First-principles data

We ran DFT (r2SCAN) on a y-Y2Si2O7(012) slab and found that its surface energy is 1.22 J/m².